First-principles data

At the DFT (PBEsol) level, a (11-20)-oriented surface of HfTi3Bi2P2 (#156) (film thickness 3.7 Å) shows a surface energy of 1.22 J/m2.
At the DFT (r2SCAN) level, a (0001)-oriented surface of Na3ScBr6 (#163) (film thickness 19.4 Å) (remark: doubtful: it includes the strain energy of another functional's geometry) shows a surface energy of 0.09 J/m2.